Computed values

r2SCAN+D3 predicts that amorphous Ga–Ge–As–S (15 at.% Ga, 34 at.% Ge, 11 at.% As and 40 at.% S) (remark: a learned potential made the glass) has a calculated bandgap without tail states of 1.44 eV.
HSE predicts that amorphous Ge–S (24 at.% Ge and 76 at.% S) (remark: a learned potential made the glass) has a calculated bandgap without tail states of 3.22 eV.
HSE predicts that amorphous As24Ge11.5Se36.8S27.7 (remark: a learned potential made the glass) has a calculated bandgap without tail states of 2.57 eV.
r2SCAN+D3 gives amorphous Ga–Ge–Si–S (7 at.% Ga, 34 at.% Ge, 19 at.% Si and 40 at.% S) (remark: a learned potential made the glass) a calculated bandgap without tail states of 1.47 eV.
r2SCAN+D3 gives amorphous Ga–Ge–As–Te–Se (10 at.% Ga, 11.5 at.% Ge, 24 at.% As, 34.9 at.% Te and 19.6 at.% Se) (remark: a learned potential made the glass) a calculated bandgap without tail states of 1.21 eV.
r2SCAN+D3 predicts that amorphous Ge–Sb–Se–S (13.5 at.% Ge, 24 at.% Sb, 36.9 at.% Se and 25.6 at.% S) (remark: a learned potential made the glass) has a calculated bandgap without tail states of 1.85 eV.
HSE gives amorphous As29S56.8Te14.2 (remark: a learned potential made the glass) a calculated bandgap without tail states of 2.16 eV.
HSE gives amorphous Ga–Ge–Se (15 at.% Ga, 29 at.% Ge and 56 at.% Se) (remark: a learned potential made the glass) a calculated bandgap without tail states of 2.18 eV.
HSE gives amorphous As40S60 (remark: a learned potential made the glass) a calculated bandgap without tail states of 2.65 eV.
HSE gives amorphous Ge34As19Ga7S40 (remark: a learned potential made the glass) a calculated bandgap without tail states of 1.94 eV.
HSE predicts that amorphous Ge29Se45.4Te25.6 (remark: a learned potential made the glass) has a calculated bandgap without tail states of 1.78 eV.
r2SCAN+D3 predicts that amorphous Sb19Ge15S66 (remark: a learned potential made the glass) has a calculated bandgap without tail states of 2.19 eV.
HSE gives amorphous Si15S85 (remark: a learned potential made the glass) a calculated bandgap without tail states of 3.45 eV.
HSE predicts that amorphous Ga–Ge–Sb–Se–S (10 at.% Ga, 11.5 at.% Ge, 24 at.% Sb, 19.6 at.% Se and 34.9 at.% S) (remark: a learned potential made the glass) has a calculated bandgap without tail states of 2.04 eV.
HSE predicts that amorphous Ge25Sb24S51 (remark: a learned potential made the glass) has a calculated bandgap without tail states of 1.99 eV.
HSE predicts that amorphous Ge–As–Sb–S (7 at.% Ge, 19 at.% As, 7 at.% Sb and 67 at.% S) (remark: a learned potential made the glass) has a calculated bandgap without tail states of 2.76 eV.
r2SCAN+D3 gives amorphous Ga–S (15 at.% Ga and 85 at.% S) (remark: a learned potential made the glass) a calculated bandgap without tail states of 1.24 eV.
HSE gives amorphous Ga–As–Sb–Se (11.5 at.% Ga, 24 at.% As, 22 at.% Sb and 42.5 at.% Se) (remark: a learned potential made the glass) a calculated bandgap without tail states of 1.76 eV.
HSE predicts that amorphous Ge–As–Te (15 at.% Ge, 44 at.% As and 41 at.% Te) (remark: a learned potential made the glass) has a calculated bandgap without tail states of 1.44 eV.
HSE predicts that amorphous Ge–As–Se (19 at.% Ge, 31 at.% As and 50 at.% Se) (remark: a learned potential made the glass) has a calculated bandgap without tail states of 2.13 eV.
HSE gives amorphous Si20Ge12S68 (remark: a learned potential made the glass) a calculated bandgap without tail states of 3.29 eV.
HSE gives amorphous Ge–As–Te–Se (18 at.% Ge, 27 at.% As, 39.6 at.% Te and 15.4 at.% Se) (remark: a learned potential made the glass) a calculated bandgap without tail states of 1.54 eV.
HSE gives amorphous Ge–S (27 at.% Ge and 73 at.% S) (remark: a learned potential made the glass) a calculated bandgap without tail states of 3.06 eV.